Within PET-OMat-S (machine-learned potential), Zn₅S₄Se [R3m, rhombohedral] is found to have a shear modulus (VRH average) of 32.74 GPa, a Young's modulus (Voigt–Reuss–Hill average) of 84.32 GPa, a c11 of 112.2 GPa, a c12 of 47.91 GPa, a c13 of 36.76 GPa and a c33 of 129.1 GPa. Within PET-MAD-S 1.6 (machine-learned potential), Cd₃Zn₂Se₄Te [Cm, monoclinic] is found to have a shear modulus (VRH average) of 19.32 GPa, a Young's modulus (Voigt–Reuss–Hill average) of 51.27 GPa, a Poisson's ratio (Voigt–Reuss–Hill average) of 0.327, an aggregate compressional wave velocity V_P of 3.686 km/s, a polycrystalline transverse sound velocity of 1.870 km/s and an elastic-constant Debye temperature T_D of 207.0 K. Ga₃PAsSb [Imm2, orthorhombic] was studied in PET-OMat-S+D3(BJ) (machine-learned potential), where its shear modulus (VRH average) equals 36.02 GPa, its Young's modulus (Voigt–Reuss–Hill average) equals 90.82 GPa, its Poisson's ratio (Voigt–Reuss–Hill average) equals 0.261, its H_V (empirical estimate) equals 5.439 GPa, its aggregate compressional wave velocity V_P equals 4.684 km/s and its polycrystalline transverse sound velocity equals 2.665 km/s. Pd₂GeSi [Pmn2₁, orthorhombic] was studied in SevenNet-0 (machine-learned potential), where its shear modulus (VRH average) equals 25.00 GPa, its Young's modulus (Voigt–Reuss–Hill average) equals 70.46 GPa, its Poisson's ratio (Voigt–Reuss–Hill average) equals 0.410, its aggregate compressional wave velocity V_P equals 4.436 km/s, its polycrystalline transverse sound velocity equals 1.736 km/s and its elastic-constant Debye temperature T_D equals 234.0 K. Within MACE-MPA-0 (machine-learned potential), Al₃InS₆ [R3, rhombohedral] is found to have a shear modulus (VRH average) of 38.28 GPa, a Young's modulus (Voigt–Reuss–Hill average) of 100.7 GPa, a frequency of the highest optical mode at Γ in the computed cell of 352.2 1/cm, a ΔE_mix vs. R3̄c Al₂S₃ and R3̄c In₂S₃ of 19.50 meV atom⁻¹, a Poisson's ratio (Voigt–Reuss–Hill average) of 0.315 and an aggregate compressional wave velocity V_P of 6.415 km/s. Ti₄Pt₄Si₃Ge [P4̄3m, cubic] was studied in MACE-MPA-0 (machine-learned potential), where its shear modulus (VRH average) equals 60.82 GPa, its Young's modulus (Voigt–Reuss–Hill average) equals 163.4 GPa, its frequency of the highest optical mode at Γ in the computed cell equals 340.1 1/cm, its ΔE_mix vs. F4̄3m TiPtGe and F4̄3m TiPtSi equals -1.297 meV atom⁻¹, its Poisson's ratio (Voigt–Reuss–Hill average) equals 0.343 and its aggregate compressional wave velocity V_P equals 5.319 km/s. Mn₂ZnAl [P4/mmm, tetragonal] was studied in MACE-MPA-0 (machine-learned potential), where its shear modulus (VRH average) equals 73.24 GPa, its Young's modulus (Voigt–Reuss–Hill average) equals 185.6 GPa, its c11 equals 225.0 GPa, its c12 equals 57.25 GPa, its c13 equals 113.5 GPa and its c33 equals 174.7 GPa. Zr₃Te₂S [R32, rhombohedral] was studied in LDA (remark: doubtful: differences from other cells or methods may come from unequal k-meshes, smearings or other settings), where its shear modulus (VRH average) equals 68.99 GPa and its Young's modulus (Voigt–Reuss–Hill average) equals 174.0 GPa. GeSi₂C₂Sn [Cm, monoclinic] was studied in SevenNet-0 (machine-learned potential) (remark: doubtful: it relaxed to a cell whose proportions differ from the given one's by over 8%), where its shear modulus (VRH average) equals 49.82 GPa, its Young's modulus (Voigt–Reuss–Hill average) equals 131.2 GPa, its Poisson's ratio (Voigt–Reuss–Hill average) equals 0.317, its H_V (empirical estimate) equals 7.523 GPa, its aggregate compressional wave velocity V_P equals 6.098 km/s and its polycrystalline transverse sound velocity equals 3.156 km/s. Within PET-OMAD-S+D3(BJ) (machine-learned potential), BiSbSTe₂ [C2/m, monoclinic] is found to have a shear modulus (VRH average) of 21.22 GPa, a Young's modulus (Voigt–Reuss–Hill average) of 54.69 GPa, a Poisson's ratio (Voigt–Reuss–Hill average) of 0.289, an aggregate compressional wave velocity V_P of 3.167 km/s, a polycrystalline transverse sound velocity of 1.726 km/s and an elastic-constant Debye temperature T_D of 186.9 K. InGaSc₂Al₄O₁₂ [P1̄, triclinic] was studied in MACE-MPA-0 (machine-learned potential), where its shear modulus (VRH average) equals 63.72 GPa, its Young's modulus (Voigt–Reuss–Hill average) equals 166.2 GPa and its frequency of the highest optical mode at Γ in the computed cell equals 753.7 1/cm. Si₆SnGe₅ [P31m, trigonal] was studied in SevenNet-l3i5 (machine-learned potential), where its shear modulus (VRH average) equals 32.88 GPa, its Young's modulus (Voigt–Reuss–Hill average) equals 84.02 GPa, its frequency of the highest optical mode at Γ in the computed cell equals 347.5 1/cm, its ΔE_mix vs. P63mc SiSn and P63mc SiGe equals 26.27 meV atom⁻¹, its Poisson's ratio (Voigt–Reuss–Hill average) equals 0.278 and its H_V (empirical estimate) equals 4.964 GPa. CdMnTe2 [P-3m1] was studied in PET-OMat-S (machine-learned potential), where its shear modulus (VRH average) equals 10.30 GPa, its Young's modulus (Voigt–Reuss–Hill average) equals 28.80 GPa, its c11 equals 64.91 GPa, its c12 equals 38.39 GPa, its c13 equals 37.82 GPa and its c33 equals 69.12 GPa. Within PET-OMat-S (machine-learned potential), chalcopyrite BeSiAs₂ is found to have a shear modulus (VRH average) of 55.12 GPa, a Young's modulus (Voigt–Reuss–Hill average) of 133.3 GPa, a c11 of 128.6 GPa, a c12 of 49.80 GPa, a c13 of 49.66 GPa and a c33 of 131.7 GPa. Ni₂Al₅ [R3̄m, rhombohedral] was studied in PET-OMat-S (machine-learned potential), where its shear modulus (VRH average) equals 45.90 GPa, its Young's modulus (Voigt–Reuss–Hill average) equals 120.8 GPa, its c11 equals 154.0 GPa, its c12 equals 90.46 GPa, its c13 equals 64.32 GPa and its c33 equals 250.7 GPa. Within PET-MAD-S 1.6 (machine-learned potential), InGa₃As₂Sb₂ [P3m1, trigonal] is found to have a shear modulus (VRH average) of 28.97 GPa, a Young's modulus (Voigt–Reuss–Hill average) of 73.37 GPa, a c11 of 90.19 GPa, a c12 of 33.65 GPa, a c13 of 26.63 GPa and a c33 of 118.3 GPa.